Within DFT (r2SCAN), Pa3Cu2Si4 (C2/m) is found to have a volume of 18 Å³ per atom.
Within DFT (r2SCAN), triclinic Cu2Te2Se (P-1) is found to have a volume of 24 Å³ per atom.
Within DFT (r2SCAN), Sc2HfZr (R3m) is found to have a volume of 24 Å³ per atom.
cubic Ru2ZrGa (Fm-3m) was studied in DFT (r2SCAN), where its volume equals 15 Å³ per atom.
Within DFT (r2SCAN), monoclinic VPt8Zn2 (C2/m) is found to have a volume of 15 Å³ per atom.
Within r2SCAN+U, SrMn(SO4)2 (R-3) is found to have a volume of 12 Å³ per atom.
tetragonal Pd5AuGe (P4/mmm) was studied in DFT (r2SCAN), where its volume equals 16 Å³ per atom.
Within r2SCAN+rVV10, trigonal RbSrNpBr6 (P-31c) is found to have a volume of 40 Å³ per atom.
Within DFT (r2SCAN), tetragonal Fe2Ni9Pd (P4/mmm) is found to have a volume of 11 Å³ per atom.
rhombohedral Pr3BiO6 (R-3) was studied in DFT (r2SCAN), where its volume equals 18 Å³ per atom.
monoclinic Sc2Ta4In3C3 (C2/c) was studied in DFT (r2SCAN), where its volume equals 16 Å³ per atom.
La2CuSnO6 (P21/m) was studied in DFT (r2SCAN), where its volume equals 13 Å³ per atom.
Ba2ScNpS6 (P21/c) was studied in r2SCAN+rVV10, where its volume equals 26 Å³ per atom.
Within DFT (r2SCAN), monoclinic Sr3PtIn3 (C2/m) is found to have a volume of 31 Å³ per atom.
Within r2SCAN+rVV10, orthorhombic CsK2AgI4 (Cmcm) is found to have a volume of 43 Å³ per atom.
Within r2SCAN+U, triclinic ZnMn2CrO6 (P1) is found to have a volume of 10 Å³ per atom.